Computed values

1. Cs6BiSb (space group P4/mmm): PET-OMAD-S+D3(BJ) (machine-learned potential) mixing enthalpy with respect to Fm-3m Cs3Sb and Fm-3m Cs3Bi -1.572 meV per atom